First-principles data

Task: estimate the EAM (force field) result for the Zr-Co compound ZrCo5 in F-43m, no. 216 (uniaxial strain ∥ [111]: -3.6%, transverse dimensions constant).
Answer: energy relative to the unstrained cell 15.70 meV/atom and uniaxial stress, positive in tension -11.63 GPa

Q: What does r2SCAN give for Y4SbTe3 in Cmmm, no. 65?
A: The density of states within about 0.2 eV of the Fermi level is 0.467 states/eV per atom.

Q: What does WC give for Cd4ZnS4Te in Imm2, no. 44?
A: The formation energy is -0.58 eV per atom.

Q: What does r2SCAN give for the cobalt titanium silicide Co6TiSi4 in P-6m2, no. 187 (at p = 4 GPa)?
A: The volume is 11.2 Å³ per atom.